According to r2SCAN+rVV10, IrPdNi2Si2 (P4mm) has an atomic volume of 12.2 Å^3/atom.
According to HISS+SOC, Ca2PbBr6 (C2/m) has a calculated Eg^dir of 4.059 eV and a direction-averaged hole mass mh (harmonic mean) of 1.621 m0.
At the GGA-PBEsol level, the Cd_{In} defect (site 2 of 3) in Pt3In2 (P63/mmc) (1-in-16 replacement) shows a DOS within ~0.4 eV of EF of 0.281 states/eV per atom.
At the r²SCAN level, the neutral V_{Zn} defect (site 2 of 2) in CdZn2Te3 (C2221) (24-atom simulation cell) shows a mean outward displacement of first-shell atoms from the defect site of -0.096 Å and a displacement d_max of the most displaced host atom of 0.125 Å.
According to r²SCAN, the Hf_{Ag} defect in silver aluminum sulfide (AgAlS2) (P3m1) (1-in-9 replacement) (remark: doubtful: it includes the strain energy of another functional's geometry) has a ΔE_sub of 0.68 eV.
According to r²SCAN, Ag3Cu2 (110) (P4/mmm) (film 8.0 angstroms in thickness) has an average nearest-neighbor distance ⟨dNN⟩ of 2.607 Å, a film thickness measured between the outermost atomic centers of 6.226 Å and a separation of the closest pair of atoms of 2.402 Å.
At the r²SCAN level, the Al_{Si} defect (site 1 of 3) in Ge7Si3 (Cm) (1-in-9 replacement) shows a unit cell dimension a of 13.17 Å, a unit-cell parameter b of 3.959 Å, a c lattice constant of 9.715 Å, an average bond length at the dopant site (4 nearest neighbors) of 2.452 Å and a ΔV/V (per-atom volumes) of 0.759 %.
According to MACE-MPA-0 (machine-learned potential), the O_{S} defect (next to 2 Cu and 2 Ge) in copper germanium sulfide (Cu2GeS3) (Imm2) (1-in-15 replacement) has a ΔE_sub of -0.91 eV.